Calculated properties

WC run on AlNbO6Pb2 (Pmm2) (remark: doubtful: it includes the strain energy of another functional's geometry) finished: energy of formation = -2.36 eV per atom
LAK run on LiCaAlSb2 (Pmmm) (remark: doubtful) finished: density of states within about 0.2 eV of the Fermi level = 0.388 states/eV per atom
r²SCAN+rVV10 run on TiSiO4 (C2), +1.5% uniaxial strain along [001] finished: calculated band gap = 4.21 eV
r2SCAN run on In4AlP5 (R3m) finished: hole mass (harmonic mean over directions) = 0.223 m_e
HSE06 run on Bi2Se3, sheet finished: calculated band gap = 1.43 eV
WC run on Ga2Nb3Zr3 (Pmm2) (remark: doubtful: it includes the strain energy of another functional's geometry) finished: energy of formation = -0.22 eV per atom
SevenNet-l3i5 (machine-learned potential) run on CoLa2O4 (I4/mmm), +2% equibiaxial strain in (001) finished: energy relative to the unstrained cell = 5.867 meV/atom, mean in-plane stress, positive in tension = 3.435 GPa
EAM (force field) run on Ru, shear strain of +2.25% between the [0001] and [1-100] directions finished: lowest optical phonon at the zone centre (negative if imaginary) = 156.6 cm⁻¹